Calculated properties

formula & system & theory & remark & result \\
\hline
a-In–Ga–Zn–O with cation ratio In:Ga:Zn = 1:4:1 & O atom (neighbours Ga at 1.81 Å (which has 4 O), Ga at 1.82 Å (4 O), Zn at 2.03 Å (5 O)), quenched structure 3, no defects, broadening of 1 eV, energy axis shifted so the ZnO peak matches experiment & r2SCAN with a full core hole & such values missed their lab check; a learned potential made the glass & oxygen K-edge XAS onset (0.25 Mb cross-section threshold) 532.51 eV; spectral centroid E$_c$ of the oxygen K-edge absorption in the range 528 to 548 eV 538.90 eV; O K-edge XANES peak energy (peak 1 of 3) 535.6 eV; E$_{peak}$ (O K-edge XAS, 2nd of 3 peaks) 539.3 eV; O K-edge XANES peak position (peak 3 of 3) 545.2 eV \\
amorphous In-Ga-Zn oxide (In:Ga:Zn = 1:3:6) & O atom (of a hydroxyl; neighbours Ga at 1.89 Å (which has 4 O), Zn at 2.10 Å (5 O), Zn at 2.21 Å (4 O); H at 0.977 Å; 0.98 Å from the defect) at interstitial H (charge +1; as a hydroxyl; nearest metals Zn at 2.3 Å, Ga at 2.5 Å, Ga at 2.6 Å, Zn at 2.7 Å and Ga at 3.1 Å), 1 eV broadening, energy scale calibrated to ZnO's measured peak & r2SCAN with half a core hole & such values missed their lab check; a learned potential made the glass & oxygen K-edge XAS onset (0.25 Mb cross-section threshold) 534.62 eV; spectral centroid E$_c$ of the oxygen K-edge absorption in the range 528 to 548 eV 540.20 eV; oxygen K-shell absorption peak energy E$_p$ (only peak) 538.8 eV \\
a-In-Zn-O (cation ratio In:Zn = 1:3) & O atom (neighbours Zn at 1.96 Å (which has 4 O), Zn at 2.05 Å (4 O), Zn at 2.09 Å (4 O), In at 2.16 Å (6 O)), quenched structure 6, no defects, broadening of 1 eV, energy axis shifted so the ZnO peak matches experiment & r2SCAN with a full core hole & such values missed their lab check; a learned potential made the glass & oxygen K-edge XAS onset (0.25 Mb cross-section threshold) 531.81 eV; spectral centroid E$_c$ of the oxygen K-edge absorption in the range 528 to 548 eV 538.43 eV; O K-edge XANES peak energy (peak 1 of 3) 534.9 eV; E$_{peak}$ (O K-edge XAS, 2nd of 3 peaks) 538.9 eV; O K-edge XANES peak position (peak 3 of 3) 542.7 eV \\
amorphous Ga-Zn oxide (Ga:Zn = 5:1) & O atom (neighbours Ga at 1.83 Å (which has 4 O), Ga at 1.84 Å (5 O), Zn at 2.03 Å (5 O)), defect-free, quenched sample 4, rearranged to a lower form, 1 eV broadening, energy scale calibrated to ZnO's measured peak & r2SCAN with a full core hole & such values missed their lab check; a learned potential made the glass & oxygen K-edge XAS onset (0.25 Mb cross-section threshold) 532.70 eV; spectral centroid E$_c$ of the oxygen K-edge absorption in the range 528 to 548 eV 538.67 eV; O K-edge XANES peak energy (peak 1 of 3) 534.2 eV; E$_{peak}$ (O K-edge XAS, 2nd of 3 peaks) 536.8 eV; O K-edge XANES peak position (peak 3 of 3) 540.0 eV \\
a-In-Zn-O (cation ratio In:Zn = 1:2) & O atom (neighbours Zn at 1.97 Å (which has 4 O), Zn at 2.00 Å (4 O), In at 2.12 Å (6 O), Zn at 2.19 Å (5 O)), quenched structure 3, no defects, broadening of 1 eV, energy axis shifted so the ZnO peak matches experiment & r2SCAN with half a core hole & such values missed their lab check; a learned potential made the glass & oxygen K-edge XAS onset (0.25 Mb cross-section threshold) 531.35 eV; spectral centroid E$_c$ of the oxygen K-edge absorption in the range 528 to 548 eV 538.66 eV; O K-edge XANES peak energy (peak 1 of 3) 534.4 eV; E$_{peak}$ (O K-edge XAS, 2nd of 3 peaks) 538.8 eV; O K-edge XANES peak position (peak 3 of 3) 543.2 eV \\
amorphous Ga-Zn oxide (Ga:Zn = 1:2) & O atom (of a hydroxyl; neighbours Ga at 1.97 Å (which has 4 O), Zn at 1.98 Å (4 O); H at 0.979 Å; 0.98 Å from the defect) at interstitial H (charge +1; as a hydroxyl; nearest metals Zn at 2.3 Å, Ga at 2.4 Å, Ga at 2.8 Å, Zn at 3.0 Å and Zn at 3.1 Å), 1 eV broadening, energy scale calibrated to ZnO's measured peak & LAK with a full core hole on r2SCAN geometries & such values missed their lab check; a learned potential made the glass; includes a lasting rearrangement of the glass & oxygen K-edge XAS onset (0.25 Mb cross-section threshold) 534.07 eV; spectral centroid E$_c$ of the oxygen K-edge absorption in the range 528 to 548 eV 539.12 eV; oxygen K-shell absorption peak energy E$_p$ (only peak) 536.7 eV \\
a-In–Ga–Zn–O with cation ratio In:Ga:Zn = 1:1:2 & O atom (neighbours Ga at 1.91 Å (which has 4 O), Zn at 1.94 Å (4 O), Zn at 1.99 Å (3 O), Zn at 2.13 Å (4 O); 2.28 Å from the defect) at an O vacancy (charge +2; the missing O was bonded to 1 Ga and 3 Zn; nearest metals Zn at 2.2 Å, Zn at 2.3 Å, Zn at 2.3 Å, Ga at 2.7 Å and Zn at 3.2 Å), smeared by 1 eV, energy axis anchored to the peak position measured for ZnO & r2SCAN with half a core hole & such values missed their lab check; a learned potential made the glass & oxygen K-edge XAS onset (0.25 Mb cross-section threshold) 532.07 eV; spectral centroid E$_c$ of the oxygen K-edge absorption in the range 528 to 548 eV 538.93 eV; O K-edge XANES peak energy (peak 1 of 3) 535.8 eV; E$_{peak}$ (O K-edge XAS, 2nd of 3 peaks) 542.0 eV; O K-edge XANES peak position (peak 3 of 3) 546.6 eV \\
a-In–Ga–Zn–O with cation ratio In:Ga:Zn = 5:1:3 & O atom (neighbours Ga at 1.88 Å (which has 4 O), Zn at 2.06 Å (4 O), Zn at 2.12 Å (5 O), In at 2.25 Å (6 O)), quenched structure 6, no defects, broadening of 1 eV, energy axis shifted so the ZnO peak matches experiment & r2SCAN with a full core hole & such values missed their lab check; a learned potential made the glass & oxygen K-edge XAS onset (0.25 Mb cross-section threshold) 532.40 eV; spectral centroid E$_c$ of the oxygen K-edge absorption in the range 528 to 548 eV 538.28 eV; O K-edge XANES peak energy (peak 1 of 2) 534.2 eV; E$_{peak}$ (O K-edge XAS, 2nd of 2 peaks) 538.1 eV \\
a-In–Ga–Zn–O with cation ratio In:Ga:Zn = 2:1:3 & O atom (neighbours Ga at 1.90 Å (which has 5 O), Zn at 1.91 Å (5 O), Zn at 1.92 Å (4 O)), quenched structure 2, no defects, broadening of 1 eV, energy axis shifted so the ZnO peak matches experiment & LAK with a full core hole on r2SCAN geometries & such values missed their lab check; a learned potential made the glass & oxygen K-edge XAS onset (0.25 Mb cross-section threshold) 531.82 eV; spectral centroid E$_c$ of the oxygen K-edge absorption in the range 528 to 548 eV 538.93 eV; O K-edge XANES peak energy (peak 1 of 2) 534.0 eV; E$_{peak}$ (O K-edge XAS, 2nd of 2 peaks) 539.7 eV \\
a-Ga-Zn-O (cation ratio Ga:Zn = 1:1) & hydroxyl's O at interstitial H (charge +1) & LAK with a full core hole on r2SCAN geometries & such values missed their lab check; a learned potential made the glass; some sites include a lasting rearrangement of the glass & mean O K-edge onset energy of the 9 sites coordinated by 1 Ga and 2 Zn (at a cross section of 0.25 Mb, 1 eV broadening, aligned to the experimental ZnO peak) 533.92 eV; ⟨E$_{onset}$⟩ of the O K edge (mean of 5 sites coordinated to 3 Zn, σ$_{abs}$ = 0.25 Mb, broadening 1 eV, aligned to exp. ZnO peak) 533.65 eV; O K-edge XAS centroid (528–548 eV, 1 eV broadening, calibrated to the measured ZnO peak, averaged over 32 sites) 539.49 eV; O K-edge XANES centroid energy (min. of 32 sites, range 528–548 eV, broadening 1 eV, calibrated to the expt. ZnO peak) 539.02 eV; normalized first moment of the O K-edge XAS over 528–548 eV (1 eV broadening, energy axis aligned to the experimental ZnO peak, highest of 32 sites) 540.08 eV; O K-edge centroid scatter (1σ, 32 sites) 0.29 eV \\
amorphous form of InGaZnO$_4$ & O atom (neighbours Ga at 1.87 Å (which has 5 O), In at 1.99 Å (5 O), In at 2.17 Å (6 O); 2.56 Å from the defect) at an O vacancy (charge +2; the missing O was bonded to 2 In and 2 Ga; nearest metals In at 2.2 Å, Ga at 2.3 Å, Ga at 2.4 Å, In at 2.7 Å and Ga at 3.3 Å), smeared by 1 eV, energy axis anchored to the peak position measured for ZnO & r2SCAN with a full core hole & such values missed their lab check; a learned potential made the glass & oxygen K-edge XAS onset (0.25 Mb cross-section threshold) 530.88 eV; spectral centroid E$_c$ of the oxygen K-edge absorption in the range 528 to 548 eV 538.56 eV; O K-edge XANES peak energy (peak 1 of 3) 534.5 eV; E$_{peak}$ (O K-edge XAS, 2nd of 3 peaks) 537.6 eV; O K-edge XANES peak position (peak 3 of 3) 540.4 eV \\
a-In-Ga-O (cation ratio In:Ga = 1:1) & O atom (neighbours In at 2.07 Å (which has 5 O), In at 2.09 Å (6 O), In at 2.09 Å (6 O)), quenched structure 8, no defects, broadening of 1 eV, energy axis shifted so the ZnO peak matches experiment & r2SCAN with half a core hole & such values missed their lab check; a learned potential made the glass & oxygen K-edge XAS onset (0.25 Mb cross-section threshold) 531.34 eV; spectral centroid E$_c$ of the oxygen K-edge absorption in the range 528 to 548 eV 538.49 eV; O K-edge XANES peak energy (peak 1 of 2) 533.4 eV; E$_{peak}$ (O K-edge XAS, 2nd of 2 peaks) 538.5 eV \\
a-In-Ga-O (cation ratio In:Ga = 2:1) & O atom (neighbours In at 2.00 Å (which has 5 O), In at 2.09 Å (5 O), In at 2.13 Å (6 O)), quenched structure 7, no defects, broadening of 1 eV, energy axis shifted so the ZnO peak matches experiment & r2SCAN with a full core hole & such values missed their lab check; a learned potential made the glass & oxygen K-edge XAS onset (0.25 Mb cross-section threshold) 531.44 eV; spectral centroid E$_c$ of the oxygen K-edge absorption in the range 528 to 548 eV 538.47 eV; O K-edge XANES peak energy (peak 1 of 2) 533.3 eV; E$_{peak}$ (O K-edge XAS, 2nd of 2 peaks) 537.9 eV \\
a-In–Ga–Zn–O with cation ratio In:Ga:Zn = 1:3:2 & O atom (neighbours Ga at 1.80 Å (which has 4 O), Zn at 1.87 Å (4 O), Zn at 1.99 Å (3 O)), quenched structure 8, no defects, broadening of 1 eV, energy axis shifted so the ZnO peak matches experiment & LAK with a full core hole on r2SCAN geometries & such values missed their lab check; a learned potential made the glass & oxygen K-edge XAS onset (0.25 Mb cross-section threshold) 532.27 eV; spectral centroid E$_c$ of the oxygen K-edge absorption in the range 528 to 548 eV 538.65 eV; O K-edge XANES peak energy (peak 1 of 3) 534.2 eV; E$_{peak}$ (O K-edge XAS, 2nd of 3 peaks) 537.0 eV; O K-edge XANES peak position (peak 3 of 3) 544.7 eV \\
amorphous In-Ga-Zn oxide (In:Ga:Zn = 2:3:1) & random O atom, defect-free & r2SCAN with a full core hole & such values missed their lab check; a learned potential made the glass & ⟨E$_{onset}$⟩ of the O K edge (mean of 4 sites coordinated to 3 Ga, σ$_{abs}$ = 0.25 Mb, broadening 1 eV, aligned to exp. ZnO peak) 533.11 eV; mean O K-edge onset energy of the 9 sites coordinated by 2 In and 1 Ga (at a cross section of 0.25 Mb, 1 eV broadening, aligned to the experimental ZnO peak) 531.90 eV; mean O K-edge onset energy of the 3 sites coordinated by 2 In and 2 Ga (at a cross section of 0.25 Mb, 1 eV broadening, aligned to the experimental ZnO peak) 532.35 eV; onset energy E$_{onset}$ of the O K absorption edge at 0.25 Mb (average of the 6 sites with a first coordination shell of 2 In, 1 Ga and 1 Zn, 1 eV broadening, calibrated against the measured ZnO peak) 531.99 eV; mean O K-edge onset energy of the 13 sites coordinated by 1 In and 2 Ga (at a cross section of 0.25 Mb, 1 eV broadening, aligned to the experimental ZnO peak) 532.33 eV; onset energy E$_{onset}$ of the O K absorption edge at 0.25 Mb (average of the 4 sites with a first coordination shell of 1 In, 2 Ga and 1 Zn, 1 eV broadening, calibrated against the measured ZnO peak) 532.61 eV \\
a-Ga-Zn-O (cation ratio Ga:Zn = 2:1) & O atom (neighbours Ga at 1.81 Å (which has 4 O), Ga at 1.83 Å (4 O), Zn at 2.05 Å (5 O)), quenched structure 2, no defects, broadening of 1 eV, energy axis shifted so the ZnO peak matches experiment & LAK with a full core hole on r2SCAN geometries & such values missed their lab check; a learned potential made the glass & oxygen K-edge XAS onset (0.25 Mb cross-section threshold) 532.48 eV; spectral centroid E$_c$ of the oxygen K-edge absorption in the range 528 to 548 eV 538.69 eV; O K-edge XANES peak energy (peak 1 of 3) 534.6 eV; E$_{peak}$ (O K-edge XAS, 2nd of 3 peaks) 536.3 eV; O K-edge XANES peak position (peak 3 of 3) 540.4 eV \\